Calculations on Hf diffusion via vacancies in ZrSi2 in Cmcm, No. 63 (substitutional on the Zr site, bound to V_Zr, lattice parameters c < a < b) with DFT (r2SCAN) (remark: this method missed its lab check) yield a Q at fixed vacancy concentration of 5.23 eV.
With r²SCAN+rVV10, we obtain for the reaction Al(THF)2* + 3 F* → AlF3(THF)2(g) at the added Al atom (originally bonded to 5 F) on α-AlF3(01-12) with one extra AlF3 formula unit (A = 1.92 nm² per surface cell) (remark: not checked against measurements; a state may be metastable) an energy change on desorption of the etch product of 3.67 eV.
With RPBE on r²SCAN geometries, we obtain for the recoil ejection of H from the surface of aminated m-HfO2(001) with 3.8 NH2 and 3.8 OH per nm², all in bridging positions (outermost H coordinated to 1 N of the surface, kicked straight out along the normal, lateral cell area 1.06 nm², 0 K) (remark: not checked against measurements) an energy required to fully detach neutral H without re-optimisation of any atomic positions of 4.96 eV.
With DD-PBE0 on HSE06 geometries, we obtain for the Cl_C–Ti_Si center in 4H-SiC (4H polytype, charge 0, spin 1/2, on the quasi-cubic site of C and the quasi-cubic site of Si, about Cs symmetry, nucleus: Si with 3 C at 1.82 to 1.84 Å and 1 Cl at 2.24 Å, 3.84 Å from the atom with the most spin, mean of 2 alike) (remark: the ground state is unsure; the isotropic part lacks core polarization) an isotropic hyperfine constant a(²⁹Si) of -14.0 MHz and a ²⁹Si dipolar hyperfine coupling T (A∥ = a_iso + 2T) of -1.37 MHz.
With dielectric-dependent range-separated hybrid r²SCAN, we obtain for vanadium on W's site beside a vacancy of Se in free-standing monolayer 2H-WSe2 (remark: a charge is only barely stable; such values missed their lab check) a (+1/0) charge transition level above the VBM of 0.14 eV, a (+1/0) charge transition level below the CBM of 2.44 eV and a charge-state transition energy E(+1/0) on the absolute vacuum scale of -5.63 eV.
With r²SCAN with HSE06 band edges, we obtain for a P_i center in fluorite CeO2 (at the chemical-potential limit giving the lowest formation energy, Δμ(P) = -1.75 eV (elemental reference)) (remark: a lower state may be missing; an unsure finite-size correction; not checked against measurements) a charge-state +5 formation energy (E_F at the VB maximum) of -8.54 eV and a ΔH_f (E_F = E_VBM + E_g/2) of 0.54 eV.
With RPBE ΔSCF on r²SCAN+rVV10 geometries, we obtain for a Cl atom (bonded to Si) of intact adsorbed SiH2Cl2 on clean (110) surface of tungsten (adsorption density 0.88 nm⁻²) (remark: its lab check passed, but had no case like this; at best metastable, as a reacted form is lower) a Cl 2p3/2 binding energy (referenced to the Fermi level, calibrated to one measured line) of 199.12 eV.
Calculations on an O atom (bonded to 1 Ga and 2 Zn at 1.82 to 1.95 Å) in amorphous In-Ga-Zn-O (In:Ga:Zn = 1:1:2) (defect-free, melt-quenched sample 8) with LAK on r²SCAN geometries (remark: such values missed their lab check; a learned potential made the glass; the sign means little, as η is near 1) yield a ¹⁷O QCC (C_Q) of 4.52 MHz.